According to scalar-relativistic PBE0, an isolated pair of neutral Rb and La atoms (lowest electronic state found, relative to the separate atoms) (remark: not checked against measurements) has an interatomic potential energy U(r) at r = 0.8 Å of 605.0 eV, an interatomic potential energy U(r) at r = 0.9 Å of 390.3 eV, an interatomic potential energy U(r) at r = 1 Å of 263.1 eV, an interatomic potential energy U(r) at r = 1.1 Å of 182.0 eV, an interatomic potential energy U(r) at r = 1.2 Å of 127.3 eV and an interatomic potential energy U(r) at r = 1.3 Å of 89.60 eV.
At the transition-state theory on HSE06-D3(BJ)//r2SCAN+rVV10 level, the etch step (*Si)2GeF2 → the surface without it + GeF2(g) (GeF2 leaving; once the site has reacted with 1 F2; Ge in place of the reacting Si atom) on (2×1)-reconstructed Si(100) carrying one F on every dimer atom (lateral cell area of 1.18 nm²) (remark: r2SCAN+rVV10 missed its lab check on barriers; the products lie above the transition state) shows a log10(k/s⁻¹) for barrier crossing at 25 °C of -21.1, a log10(k/s⁻¹) for barrier crossing at 250 °C of -6.0 and a log10(k/s⁻¹) for barrier crossing at 600 °C of 2.1.